Simulation summary

AcLu3O4Se2 [Cm] by r2SCAN -> electron effective mass 0.49 m_0
Tl2In3Cl2Br3 [Cm] by BEEF-vdW (remark: doubtful) -> electron effective mass 0.37 m_0
NaLaLi2Cl6 [R3] by HSE06 (remark: doubtful) -> electron effective mass 2.79 m_0
Al3BP3Sb [Amm2] by r2SCAN -> electron effective mass 0.37 m_0
Mg2BeBN3 [P63/mmc] by r2SCAN -> electron effective mass 0.36 m_0
Pb7SnTe8 [P4/mmm] by v2-sregTM -> electron effective mass 0.15 m_0
RbLi2F3 [Immm] by r2SCAN-L -> electron effective mass 0.59 m_0
YGaO2Se [P4mm] by LDA -> electron effective mass 0.20 m_0
NaSnBr3 [Cmc21] by rVV10 -> electron effective mass 0.57 m_0
Cd2Si2P3As [C2] by HSE06 -> electron effective mass 0.33 m_0
CsLuCdBr6 [P312] by PBEsol -> electron effective mass 0.55 m_0
Cs5AuSOSe [P4mm] by LDA -> electron effective mass 0.40 m_0
Cs2PbZn2Se3S [Cm] by r2SCAN+rVV10 -> electron effective mass 0.47 m_0
Zn2Cd2SSeTe2 [Fmm2] by r2SCAN -> electron effective mass 0.12 m_0
LaLuSe3 [Pnma] by PBEsol -> electron effective mass 0.94 m_0
KAgZn3SO3 [Cm] by SOGGA -> electron effective mass 0.21 m_0
RbTaOI4 [C2] by PBEsol (remark: doubtful) -> electron effective mass 1.19 m_0
CaBi2S4 [R-3m] by r2SCAN+rVV10+SOC -> electron effective mass 0.31 m_0
BaSiCl4F2 [I4/mmm] by PBEsol (remark: doubtful) -> electron effective mass 0.60 m_0
Rb2Mg2PSb [P4mm] by AM05 -> electron effective mass 0.16 m_0
PbFe2S4 [I4/m] by HSE03 -> electron effective mass 0.63 m_0
GaAl5NAs5 [P3m1] by r2SCAN -> electron effective mass 0.12 m_0
AlNbO4 [P2/c] by PBEsol -> electron effective mass 1.34 m_0
CdPbTe2 [R3m] by r2SCAN -> electron effective mass 0.49 m_0